First-principles data

r²SCAN+rVV10 gives the reaction [C4H11O3Si]* + Ru(tmm)(CO)3 → [C4H11O3Si]Ru(tmm)(CO)2* + CO (Ru(tmm)(CO)3 = tricarbonyl(trimethylenemethane)ruthenium) at a full inhibitor layer of butyltrihydroxysilane (bound by Si(nBu)(OH)3 → SiC4H11O3* + H*; 2.8 per nm²) on methylated amorphous SiO2 (a model of SiOCH), with 2.8 Si-CH3 and 1.4 OH per nm² (1.45 nm² cell) (remark: an unconfirmed saddle; one patch of a glass that a learned potential made; the slab may have a lower form) a Bader charge of the reacting O atom at the transition state of -1.49 e, a Bader charge of the reacting Ru atom at the transition state of 0.88 e and a Bader charge of the reacting C atom at the transition state of 1.13 e.
r²SCAN+rVV10 predicts that the reaction O-H* + MoO2Cl2 → O-MoO2Cl* + HCl at a full inhibitor layer of ethanol (bound by EtOH + OH* → C2H5O* + H2O; 5.4 per nm²), less one molecule per cell, on non-crystalline Al₂O₃ with 7.2 surface OH groups per square nanometer (1.11 nm² supercell) (remark: one patch of a glass that a learned potential made; the slab has a lower form) has a Bader charge of the reacting O atom at the transition state of -1.47 e, a Bader charge of the reacting H atom at the transition state of 0.49 e, a Bader charge of the reacting Mo atom at the transition state of 2.62 e and a Bader charge of the reacting Cl atom at the transition state of -0.58 e.